Computed values

Na2CrO4·4H2O (P2_1/c, No. 14), (0 1 1) surface plane, top layer H, then H and Na2O3, from the bulk band edges
functional: r2SCAN
electron affinity: 3.46 eV

HfTiO4 (P1, No. 1), V(O)^{×}, 1a site (0.26, 0.57, 0.16), O-rich conditions
functional: r2SCAN
unrelaxed formation energy: 6.24 eV

LaGe5 (Immm, No. 71), (1 0 3) surface plane, top layer LaGe5, then LaGe5
functional: r2SCAN
work function: 4.00 eV

diamond cubic Si (Fd-3m, No. 227), Cu(i)-C(Si) pair
functional: HSE06
remark: the host may rearrange around C_Si–Cu_i(-1)
binding energy (positive if they attract) (C_Si(0) + Cu_i(0) + e⁻ → C_Si–Cu_i(-1)): 0.23 eV